First-principles data

1. LuB2C2 (space group P4/mbm): r²SCAN formation energy -0.5 eV atom⁻¹
2. InNbCu4 (space group F-43m): RPA@PBEsol (remark: doubtful: it includes the strain energy of another functional's geometry) formation energy 0.1 eV atom⁻¹
3. Hf3MoC4 (space group Cmmm): SOGGA formation energy -0.8 eV atom⁻¹
4. ordered Mg0.2Zn0.8O (space group I-4m2): DFT-LDA formation energy -2.0 eV atom⁻¹